First-principles data

dissociation step *Al(CH3)2Cl → *Al(CH3)Cl + *CH3 on the (100) facet of Rh by r²SCAN+rVV10//rev-vdW-DF2 (remark: the same calculation in rev-vdW-DF2 missed its lab check; it probably has a faster way to split; the saddle is mainly another motion than the bond's breaking) -> ETS − EIS, with the adsorbed reactant as initial state 0.03 eV, transition-state level on the energy profile, with the gas-phase reactant as zero -2.69 eV
reaction Ir(C2H4)2(acac)* → Ir(C2H4)2* + acac* on Ir(111) precovered with 15.5 Zn per nm², 1.61 nm² cell, acac: acetylacetonate by optB88-vdW//rev-vdW-DF2 (remark: the same calculation in rev-vdW-DF2 missed its lab check on clean surfaces' barriers; the barrier may be far too high, as the path may not begin at the reactant's lowest pose; the saddle is mainly another motion than the bond's breaking) -> ETS − EIS, with the adsorbed reactant as initial state 0.69 eV, transition-state level on the energy profile, with the gas-phase reactant as zero -0.37 eV
CN_ads → C_ads + N_ads on Mo(321) (C precoverage = 9.0 nm⁻²), A = 1.11 nm² by RPBE//rev-vdW-DF2 (remark: the surface itself rearranges; the search may have missed a lower arrangement of the layer; may include a further rebuilding of the surface) -> ETS − EIS, with the adsorbed reactant as initial state 1.48 eV, reverse activation energy relative to the separately adsorbed products 2.14 eV, transition-state energy relative to that on the clean surface, both referenced to the gas phase 0.99 eV